Formula; Space group; Functional; Cell volume per atom [Å3/atom]
Cu8Ti15RuO40; P1, #1; HSE06; 10.6